Formula, Symmetry, Case, Theory, Result
Mg2InSbO6, R3, -, DFT-r2SCAN, volume 11 Å³/atom
La4Rh3, I-43d, -, DFT-r2SCAN, formation energy -0.7 eV/atom
Fe5Co2, R-3m, (10-17) face, DFT-r2SCAN, work function 4.9 eV
RbNa2Bi, Pmmn, Cu interstitial, "the study of a defect (r²SCAN+rVV10, against HSE06's band edges)", "defect's formation energy in mid-gap, under the growth that favours it 0.88 eV; interstitial's formation energy in mid-gap, from its element 0.88 eV"
Nb3Mo7, P4/mmm, -, DFT-r2SCAN, magnetic moment 0.0 μB/atom
double perovskite barium magnesium tungstate, Fm-3m, -, r²SCAN+U, shear modulus 82 GPa; Young's modulus 205 GPa
La3Co2Sn7, Cmmm, -, r²SCAN+rVV10, shear modulus 42 GPa; Young's modulus 106 GPa
TlTcO3, Pm-3m, -, DFT-r2SCAN, magnetic moment 0.0 μB/atom